DFT results

Within DFT-PBEsol, In$_2$Al$_5$Sb$_7$ (No. 119) is found to have a calculated maximum gap around the Fermi energy of 0.861 eV and a calculated E$_{gap}$ (HOMO-LUMO) of 0.861 eV.
NaBa$_3$Nb$_2$O$_9$ (No. 164) was studied in DFT-HSE06, where its electronic DOS in a window of about ±0.4 eV centered on the Fermi energy equals 0.507 states/eV per atom.